Simulation summary

compound; space group; case; theory; result
MgCdS2; No. 156; ε_[1-100] = +0.5%, uniaxial; PBE; "strain energy 0.074 meV per atom; axial stress under uniaxial loading (tensile positive) 0.257 GPa"
NbWS4; No. 8; ε_[010] = -3%, uniaxial; r2SCAN+D3(BJ); cell volume per atom 18.1 Å^3/atom